1. Bi2Sb4Se3Te6, ultrathin sheet: GGA-PBE E_vac − E_CBM 4.6 eV
2. monoclinic Mo2S3Se (space group Cm), ultrathin sheet, 1 layer thick: rev-vdW-DF2 E_vac − E_CBM 4.2 eV